* (31-42) twinning boundary in Ru (hcp): LAK + Landauer transport (remark: the same calculation in r2SCAN missed its lab check) ASR (area-specific resistance) 0.847 fΩ m², R̄ 56.7 %, G/A (Landauer) 0.6700 ×10¹⁵ S/m²
* 5-layer stack of MoS2 in AbA BcB AbA BcB CaC stacking, stacking sequence read from the bottom up, capital letters denote anions: HSE06-D3(BJ) on r2SCAN+rVV10 geometries (remark: not checked against measurements) electrostatic potential step Δφ across the slab (vacuum above minus below) -101.3 mV, out-of-plane polarization P_2D (positive upward) -0.897 pC/m
* monoclinic HfO2, Ti_Hf center, charge -2, spin 1, about C1 symmetry, nucleus: Hf with 7 O at 1.97 to 2.29 Å, 3.92 Å from the atom with the most spin: PBEsol on HSE06 geometries net spin within the atom's Voronoi cell 0.014 electrons
* β-Ga2O3 [C2/m], W_Ga center, 6-fold O-coordinated Ga site, mean distance 2.00 Å, total magnetic moment 1 μB for q = +2 and 2 μB for q = +1: HSE06 + one-dimensional multiphonon theory (remark: the carrier changes its orbital on the way; from an extrapolated curve; other routes probably dominate; such values missed their lab check badly, and real capture can be far faster) electron capture cross section by direct multiphonon emission at 300 K for the defect in charge state +2 1.8e-15 cm², electron capture cross section by direct multiphonon emission at 150 K for the defect in charge state +2 3.6e-15 cm², electron capture cross section by direct multiphonon emission at 450 K for the defect in charge state +2 1.1e-15 cm², Cn (300 K, direct multiphonon capture, defect charge q = +2 before capture) 4e-08 cm³/s, Eσ for electron capture near 300 K, initial charge state q = +2 -0.03 eV
* *HCO → *CH + *O on C54-TiSi2(111) (Si-terminated): RPBE//rev-vdW-DF2 (remark: not checked against measurements) energy change of the surface reaction, each species adsorbed on its own -1.24 eV
* Si(001)-(2×1):Cl, reaction H2(g) + Cl* → H* + HCl(g) (exchange with a surface group; the two bonds swap partners) at a surface Ge atom next to Ge, periodic surface cell, 2.36 nm²: r2SCAN+rVV10 H-Ge bond length of the newly formed bond in the product 1.53 Å
* Mo [Im-3m], free-standing (100) nanofilm (thickness 0.95 nm), d = 6 ML, current parallel to [011], T = 300 K: PBEsol + non-self-consistent spin-orbit coupling on rescaled r2SCAN geometries (remark: not checked against measurements) conductance per unit width in the ballistic limit (Fermi energy shifted by -0.2 eV) 13.2 G₀/nm, conductance per unit width in the ballistic limit (Fermi energy shifted by -0.1 eV) 13.4 G₀/nm, conductance per unit width in the ballistic limit (Fermi energy shifted by +0.1 eV) 10.8 G₀/nm, conductance per unit width in the ballistic limit (Fermi energy shifted by +0.2 eV) 9.13 G₀/nm
* As in place of one Rh atom in the top plane of the Rh(100) surface: r2SCAN+rVV10 on rescaled rev-vdW-DF2 geometries (remark: the same calculation in rev-vdW-DF2 missed its lab check on pure metals) substitution energy of As for Rh (As referenced to gas-phase AsH3 minus 3/2 H2, Rh to solid Rh) -2.43 eV, energy change on moving the impurity to this site from an equivalent site 3.7 Å below the surface -1.75 eV
* SiBr3I* → SiBr3* + I* on the Si-terminated tetragonal MoSi2(112) surface: rev-vdW-DF2 (remark: this method missed its lab check; an adsorbate has partly split) ETS − EIS, with the adsorbed reactant as initial state 0.47 eV
* InGaZnO4 in a low-density amorphous state at 5.24 g/cm³, hydroxyl's O at an O vacancy holding two H (charge +2): LAK on r2SCAN geometries (remark: such values missed their lab check; a learned potential made the glass; some sites include a lasting rearrangement of the glass) mean magnitude of the ¹⁷O quadrupolar coupling constant C_Q over 8 sites 6.28 MHz, smallest absolute ¹⁷O quadrupole coupling constant C_Q among 8 sites 3.96 MHz, ¹⁷O C_Q magnitude (max of 8 sites) 7.45 MHz, variability (1 SD) in the magnitude of the ¹⁷O QCC (C_Q) across 8 sites 1.13 MHz
* Pt [Fm-3m], Ge substituting for Pt at the (111) coherent twin boundary: DFT (r2SCAN) (remark: not checked against measurements) E_seg at the site nearest the fault plane, negative for binding -0.021 eV
* W (110), bare, reaction MoF6 → MoF5* + F* at a full inhibitor layer of butanethiol (bound by BuSH → C4H9* + S* + ½ H2; 2.7 per nm²), simulation cell cross-section 1.48 nm²: optB88-vdW//r2SCAN+rVV10 (remark: not checked against measurements; the inhibitors move aside, over an unknown barrier) energy of the adsorbed products relative to the separated reactants -2.30 eV